Formula	Symmetry	System	Method	Result
MnSnF6	P-1	on the lattice of CuSnF6	DFT (r2SCAN)	min. optical phonon freq. at Γ (imag. as negative) 124.8 1/cm
InZn$_2$AgO$_4$	I$\bar{4}$2m	ε_[110] = -3%, uniaxial	BEEF-vdW	strain energy E$_s$ 3.254 meV per atom; σ$_{uniaxial}$ (tensile > 0) -2.241 GPa
ordered SnS$_{1.75}$Te$_{0.25}$	R3m	-	hybrid DFT (HSE06)	V/N 25 Å^3/atom
CoGeN$_2$	P6$_3$/mmc	-	DFT (r2SCAN)	formation energy 0.4 eV atom⁻¹
HgK$_2$Se	Fm$\bar{3}$m	-	vdW-DF2	min. optical phonon freq. at Γ (imag. as negative) 72.54 1/cm
Heusler InPd$_2$Gd	-	-	BEEF-vdW	density of states within about 0.2 eV of the Fermi energy 0.631 states/eV per atom; average electron speed at the Fermi level 5.797 10⁵ m/s; spin polarisation near the Fermi level -5.90 %; largest local magnetic moment (spin contribution) 6.789 μ_B
Ni$_2$Cu$_2$Ti	I4/mmm	-	DFT-PBEsol	formation energy 0.0 eV atom⁻¹
LiPd2Sn	Fm-3m	-	BEEF-vdW	min. optical phonon freq. at Γ (imag. as negative) 109.8 1/cm